Computed values

compound; symmetry; system; method; remark; result
cubic InCu2La; Fm-3m, cubic; -; PBE; -; DOS within ~0.4 eV of EF 0.389 states/eV per atom
tetragonal Sn3Mg5K2; I4/mmm, tetragonal; Au_Mg (14-fold site), dopant: Au, 10%; r²SCAN; -; DOS within ~0.4 eV of EF 0.370 states/eV per atom
orthorhombic Al3As2P; Cmc21, orthorhombic; -; HSEsol; -; calculated bandgap energy 2.42 eV
rhombohedral ZnMnPCl; R3m, rhombohedral; -; LDA; not the ground state; largest local spin magnetic moment μ_spin 4.132 Bohr magnetons
GeSi2N4; R3m; neutral N vacancy (site 3 of 4), 28-atom cell, from the pure elements; PBE; -; formation energy 4.84 eV
pyrite palladium diselenide; -; (100) surface plane, 6.2-Å-thick slab; LDA; doubtful: it includes the strain energy of another functional's geometry; surface energy γ 0.48 J m-2
orthorhombic TiSn2SiO8; Immm, orthorhombic; -; MS2; -; hole effective mass (harmonic mean over directions) 1.591 m_0
MoSeTe; P63mc; sheet, 4 layers; PET-OMat-S+D3(BJ) (machine-learned potential); -; cleavage energy 0.61 J m-2